First-principles data

Compound	Symmetry	System	Functional	Remark	Result
Pt_i in amorphous ZrB2	-	relaxed from the largest voids, mean over sites	PBEsol on r²SCAN geometries	the same calculation in r2SCAN missed its lab check; a learned potential made the glass; single hops understate the barrier to diffusion	barrier of the easiest single hop 2.33 eV; solution energy at the easiest hop's saddle (against bulk Pt) 1.40 eV
the aqueous cleavage of the Ge-N bond of GeF3-NHGe(OH)3 (a cluster model of the oxidised surface of a nitride of Ge) by H2O2 (keeping its O-O bond)	-	3 further explicit waters, etchant at 1 mol/L, associative path	ωB97M-V/C-PCM//B3LYP-D4	this method missed its lab check	Gibbs energy of the fourth transition state relative to the separated reactants (Ge-O forms and H transfer, 25 °C) -7.4 kJ/mol; Gibbs energy of the fourth intermediate relative to the separated reactants (adduct, 25 °C) -40.5 kJ/mol; Gibbs energy of the fifth intermediate relative to the separated reactants (adduct, 25 °C) -32.1 kJ/mol; Gibbs energy of the product complex relative to the separated reactants (25 °C) -20.6 kJ/mol
wurtzite GaN	P63mc	In on Ga's site next to a vacancy of N, charge 0, spin 1/2, about Cs symmetry, nucleus: N with 4 Ga at 1.93 to 1.96 Å, 3.85 Å from the atom with the most spin, mean of 2 alike	HSE06	-	net p spin on the atom (in its PAW sphere) 0.012 electrons
OH-terminated amorphous Al2O3 (7.2 OH nm⁻²)	-	C atom (bonded to 3 H and N; one of 6 alike) of intact adsorbed SiH(NMe2)3, coverage 0.90 per nm²	r²SCAN ΔSCF on r²SCAN+rVV10 geometries	not checked against measurements; one small patch, and a learned potential made the glass; the surface is metastable, as it has a lower form	core-level C 1s binding-energy shift (relative to C bonded to 3 H and N in gaseous SiH(NMe2)3) 0.19 eV
monoclinic zirconia	-	pair made of silicon substituting for zirconium and nitrogen substituting for oxygen, charge +2, spin 1/2, on the O site with 3 Zr at a mean 2.09 Å, about C1 symmetry, nucleus: Zr with 6 O at 2.05 to 2.28 Å and 1 N at 2.24 Å, 2.24 Å from the atom with the most spin	HSE06	the isotropic part lacks core polarization	axial ⁹¹Zr hyperfine coupling b (A∥ = a + 2b) 0.61 MHz
amorphous SiO2 with one OH group to six Si (modelled as Si36O75H6)	-	reaction Si-OH + HBr → Si-Br + H2O of one molecule with one Si-OH bond, at one 1.61 Å bond picked as typical, with the attacked Si bonded to 4 O, and the leaving O to 1 H and 1 Si at an angle of 125° to the bond	rev-vdW-DF2 on r²SCAN+rVV10 geometries	barely checked against measurements; the glass is a bond-switching model; probably about 0.2 eV too low, to judge by coupled cluster on molecules; a higher saddle may lie on the way	transition-state energy (relative to the free gas and the empty glass) 1.13 eV; activation barrier (from the molecule's lowest state beside the bond) 1.45 eV
3C-SiC	F-43m	Pt on Si's site, net spin 1 μB at charge +1 and 2 μB at charge 0	DD-r²SCAN	the spin is unsure; such values missed their lab check	vertical emission energy if radiative (electron capture at charge +1) 0.97 eV; vertical photoionization energy (electron release from charge 0) 1.56 eV; vertical emission energy if radiative (hole capture at charge 0) 1.04 eV; vertical photoionization energy (hole release from charge +1) 1.63 eV
amorphous indium-gallium oxide (2:1 In:Ga)	-	O atom (bonded to 4 In; 3.18 Å from the defect) at interstitial H (charge -1; as a hydroxyl; nearest metals In at 2.5 Å, In at 2.6 Å, In at 2.7 Å, Ga at 2.8 Å and Ga at 3.1 Å)	r2SCAN	not checked against measurements; a learned potential made the glass; metals trap two of the electrons, and in HSE06 such forms are almost never as stable as charge +1; includes a lasting rearrangement of the glass; without the cell's charged background, about 0.2 eV higher per unit of positive charge; with the core hole its sign may differ	initial-state O 1s binding-energy shift (relative to its element's mean in the defect-free film) 0.50 eV; initial-state O 1s binding-energy shift (relative to the same atom without the defect) 0.61 eV